Simulation summary

[r2SCAN+rVV10] rhombohedral elemental antimony (space group R-3m): highest phonon frequency = 171 cm-1, mean phonon frequency = 102 cm-1, Debye temperature of the mean phonon frequency = 196 K, widest phonon gap = 12 cm-1, zero point energy = 19.0 meV/atom, isochoric specific heat at 298 K = 0.200 J/(g K) [expt.: Debye temperature = 211 K (low-temperature value)]
[r2SCAN+U] ZnVO3 (space group P-1): highest phonon frequency = 808 cm-1, highest longitudinal phonon frequency at gamma = 808 cm-1, mean phonon frequency = 371 cm-1, Debye temperature of the mean phonon frequency = 712 K, widest phonon gap = 0 cm-1, zero point energy = 69.0 meV/atom
[r2SCAN+rVV10] Rb3K2AuBi2 (space group R-3m): highest phonon frequency = 151 cm-1, highest longitudinal phonon frequency at gamma = 151 cm-1, mean phonon frequency = 71 cm-1, Debye temperature of the mean phonon frequency = 136 K, widest phonon gap = 14 cm-1, zero point energy = 13.2 meV/atom
[r2SCAN+U] CuNiP2O7 (space group C2): highest phonon frequency = 1241 cm-1, highest longitudinal phonon frequency at gamma = 1241 cm-1, mean phonon frequency = 485 cm-1, Debye temperature of the mean phonon frequency = 931 K, widest phonon gap = 180 cm-1, zero point energy = 90.2 meV/atom
[r2SCAN+rVV10] Sr2ZnP2 (space group Cmc21): highest phonon frequency = 316 cm-1, highest longitudinal phonon frequency at gamma = 316 cm-1, mean phonon frequency = 167 cm-1, Debye temperature of the mean phonon frequency = 321 K, widest phonon gap = 9 cm-1, zero point energy = 31.1 meV/atom
[r²SCAN] V3GaN (space group Cmcm): highest phonon frequency = 643 cm-1, mean phonon frequency = 298 cm-1, Debye temperature of the mean phonon frequency = 572 K, widest phonon gap = 205 cm-1, zero point energy = 55.4 meV/atom, isochoric specific heat at 298 K = 0.435 J/(g K)
[r²SCAN] ScTaSi2O8 (space group I-4m2): highest phonon frequency = 1129 cm-1, highest longitudinal phonon frequency at gamma = 1121 cm-1, mean phonon frequency = 486 cm-1, Debye temperature of the mean phonon frequency = 932 K, widest phonon gap = 181 cm-1, zero point energy = 90.4 meV/atom
[r2SCAN+rVV10] C8H8Cl2CoN2S2 (space group C2/c): highest phonon frequency = 3490 cm-1, mean phonon frequency = 990 cm-1, Debye temperature of the mean phonon frequency = 1899 K, widest phonon gap = 1503 cm-1, zero point energy = 184.1 meV/atom, isochoric specific heat at 298 K = 0.811 J/(g K)
[r2SCAN+U] ZnAlCrO4 (space group Imma): highest phonon frequency = 754 cm-1, highest longitudinal phonon frequency at gamma = 747 cm-1, mean phonon frequency = 428 cm-1, Debye temperature of the mean phonon frequency = 821 K, widest phonon gap = 0 cm-1, zero point energy = 79.6 meV/atom
[r2SCAN+U] CaMn2O4 marokite: highest phonon frequency = 743 cm-1, highest longitudinal phonon frequency at gamma = 739 cm-1, mean phonon frequency = 356 cm-1, Debye temperature of the mean phonon frequency = 682 K, widest phonon gap = 0 cm-1, zero point energy = 66.1 meV/atom
[r2SCAN+rVV10] Ag2ZnGeTe4 (space group I-4): highest phonon frequency = 224 cm-1, highest longitudinal phonon frequency at gamma = 223 cm-1, mean phonon frequency = 115 cm-1, Debye temperature of the mean phonon frequency = 220 K, widest phonon gap = 29 cm-1, zero point energy = 21.3 meV/atom
[r2SCAN+rVV10] CH3KN2O (space group Pbca): highest phonon frequency = 3484 cm-1, highest longitudinal phonon frequency at gamma = 3484 cm-1, mean phonon frequency = 997 cm-1, Debye temperature of the mean phonon frequency = 1912 K, widest phonon gap = 1597 cm-1, zero point energy = 185.4 meV/atom
[r²SCAN] AlAsO4 (space group Cmmm): highest phonon frequency = 928 cm-1, highest longitudinal phonon frequency at gamma = 928 cm-1, mean phonon frequency = 489 cm-1, Debye temperature of the mean phonon frequency = 939 K, widest phonon gap = 0 cm-1, zero point energy = 91.0 meV/atom
[r²SCAN] SrCu3O4 (space group Cmmm): highest phonon frequency = 626 cm-1, highest longitudinal phonon frequency at gamma = 626 cm-1, mean phonon frequency = 293 cm-1, Debye temperature of the mean phonon frequency = 562 K, widest phonon gap = 20 cm-1, zero point energy = 54.5 meV/atom
[r²SCAN] yttrium cyanamide (Y2(CN2)3) (space group C2/m): highest phonon frequency = 2264 cm-1, highest longitudinal phonon frequency at gamma = 2261 cm-1, mean phonon frequency = 590 cm-1, Debye temperature of the mean phonon frequency = 1131 K, widest phonon gap = 673 cm-1, zero point energy = 109.6 meV/atom
[r²SCAN] GaAlTeO6 (space group P42nm): highest phonon frequency = 828 cm-1, highest longitudinal phonon frequency at gamma = 824 cm-1, mean phonon frequency = 444 cm-1, Debye temperature of the mean phonon frequency = 852 K, widest phonon gap = 13 cm-1, zero point energy = 82.6 meV/atom
[r2SCAN+U] MgNiPdF6 (space group P42nm): highest phonon frequency = 545 cm-1, highest longitudinal phonon frequency at gamma = 545 cm-1, mean phonon frequency = 283 cm-1, Debye temperature of the mean phonon frequency = 543 K, widest phonon gap = 0 cm-1, zero point energy = 52.6 meV/atom
[r2SCAN+rVV10] SrCaZnSb2 (space group Cmc21): highest phonon frequency = 243 cm-1, mean phonon frequency = 122 cm-1, Debye temperature of the mean phonon frequency = 234 K, widest phonon gap = 0 cm-1, zero point energy = 22.7 meV/atom, isochoric specific heat at 298 K = 0.276 J/(g K)
[r2SCAN+rVV10] AgScP2Se6 (space group P-31c): highest phonon frequency = 484 cm-1, mean phonon frequency = 183 cm-1, Debye temperature of the mean phonon frequency = 351 K, widest phonon gap = 108 cm-1, zero point energy = 34.0 meV/atom, isochoric specific heat at 298 K = 0.331 J/(g K)
[r2SCAN+rVV10] GeSb4Te6S (space group P-3m1): highest phonon frequency = 227 cm-1, highest longitudinal phonon frequency at gamma = 227 cm-1, mean phonon frequency = 97 cm-1, Debye temperature of the mean phonon frequency = 186 K, widest phonon gap = 0 cm-1, zero point energy = 18.1 meV/atom
[r2SCAN+U] Ni2NbBO6 (space group Pnma): highest phonon frequency = 1102 cm-1, highest longitudinal phonon frequency at gamma = 1102 cm-1, mean phonon frequency = 450 cm-1, Debye temperature of the mean phonon frequency = 864 K, widest phonon gap = 60 cm-1, zero point energy = 83.7 meV/atom
[r²SCAN] YBiO3 (space group Pnma): highest phonon frequency = 610 cm-1, highest longitudinal phonon frequency at gamma = 610 cm-1, mean phonon frequency = 269 cm-1, Debye temperature of the mean phonon frequency = 516 K, widest phonon gap = 9 cm-1, zero point energy = 50.0 meV/atom
[r²SCAN] Ca3Pd4Ge4 (space group Immm): highest phonon frequency = 260 cm-1, mean phonon frequency = 141 cm-1, Debye temperature of the mean phonon frequency = 270 K, widest phonon gap = 9 cm-1, zero point energy = 26.2 meV/atom, isochoric specific heat at 298 K = 0.314 J/(g K)
[r²SCAN] NaSr3SbO6 (space group R-3c): highest phonon frequency = 648 cm-1, mean phonon frequency = 294 cm-1, Debye temperature of the mean phonon frequency = 564 K, widest phonon gap = 23 cm-1, zero point energy = 54.7 meV/atom, isochoric specific heat at 298 K = 0.450 J/(g K)
[r²SCAN] kukharenkoite-(La) (Ba2La(CO3)3F): highest phonon frequency = 1552 cm-1, highest longitudinal phonon frequency at gamma = 1552 cm-1, mean phonon frequency = 498 cm-1, Debye temperature of the mean phonon frequency = 956 K, widest phonon gap = 344 cm-1, zero point energy = 92.6 meV/atom
[r2SCAN+rVV10] CdIn4As4S (space group R3m) (remark: may be too low, without LO-TO splitting): highest phonon frequency = 320 cm-1
[r²SCAN] Nd4Si2O7Se3 (space group I41/amd): highest phonon frequency = 1010 cm-1, highest longitudinal phonon frequency at gamma = 1009 cm-1, mean phonon frequency = 337 cm-1, Debye temperature of the mean phonon frequency = 646 K, widest phonon gap = 150 cm-1, zero point energy = 62.7 meV/atom
[r²SCAN] SrRu3O9 (space group P21/m) (remark: may be too low, without LO-TO splitting): highest phonon frequency = 727 cm-1
[r²SCAN] Nd3Sb5O12 (space group I-43m): highest phonon frequency = 705 cm-1, highest longitudinal phonon frequency at gamma = 694 cm-1, mean phonon frequency = 299 cm-1, Debye temperature of the mean phonon frequency = 574 K, widest phonon gap = 20 cm-1, zero point energy = 55.6 meV/atom
[r2SCAN+U] Ba2Cu2NiF12 (space group P-1): highest phonon frequency = 568 cm-1, highest longitudinal phonon frequency at gamma = 556 cm-1, mean phonon frequency = 262 cm-1, Debye temperature of the mean phonon frequency = 503 K, widest phonon gap = 33 cm-1, zero point energy = 48.8 meV/atom
[r2SCAN+rVV10] Pt3GaO8 (space group R-3m) (remark: may be too low, without LO-TO splitting): highest phonon frequency = 622 cm-1
[r2SCAN+U] CoMnAsO6 (space group C2/c): highest phonon frequency = 738 cm-1, mean phonon frequency = 429 cm-1, Debye temperature of the mean phonon frequency = 824 K, widest phonon gap = 0 cm-1, zero point energy = 79.9 meV/atom, isochoric specific heat at 298 K = 0.549 J/(g K)